RuAsSe [#14] by SCAN (remark: doubtful: it includes the strain energy of another functional's geometry) → formation energy per atom -0.46 eV/atom
Sr2IrGaN [P4/mmm] by optB88-vdW (remark: doubtful: it includes the strain energy of another functional's geometry) → formation energy per atom -0.62 eV/atom
RbNaMgO$_{2}$ [#15], +1.5% biaxial strain in the (001) plane by r2SCAN meta-GGA (remark: without LO-TO splitting) → maximum zone-center phonon frequency (no LO-TO splitting) 556 1/cm
Au2Ge2BiSb [Pm] by r2SCAN+SOC → formation energy per atom 0.11 eV/atom
Mg$_{3}$ZnS$_{4}$ [#65] by GGA-PBEsol → theoretical lowest direct bandgap 1.403 eV
CaPb$_{4}$Se$_{2}$S$_{3}$ [#12] by r2SCAN meta-GGA → direction-averaged optical dielectric constant 11.72, zero-frequency electronic refractive index (directional average) 3.424
MgZn$_{2}$Cd$_{2}$Te$_{5}$ [#1] by GGA-PBEsol (remark: doubtful) → ε$_{s}$ 10.8
rock-salt gallium telluride [#225] by r2SCAN meta-GGA → density 6.501 g/cm^3, mean nearest-neighbor separation 2.932 Å, unit-cell parameter a 5.864 Å, average distance from the Ga site to its 6 nearest neighbors 2.932 Å; vs measured: GaTe (monoclinic, C2/m): density = 5.44 g/cm³
Y$_{2}$ZnIn [#123] by r2SCAN meta-GGA → volume per atom 24.5 Å³ per atom
TaMoAs$_{2}$ [#44], +2% biaxial strain in the (100) plane by SCAN+rVV10 → volume per atom 16.8 Å³ per atom
Ga$_{3}$AlPN$_{3}$ [#6], +0.8% uniaxial strain along [100] by r2SCAN meta-GGA → lowest optical phonon frequency at Γ (imaginary shown as negative) 101.2 1/cm
RuB [P-6m2] by HSE06 hybrid DFT → electronic density of states near the Fermi level (within about 0.2 eV) 0.200 states/eV per atom, Fermi velocity averaged over the Fermi surface 8.818 10⁵ m/s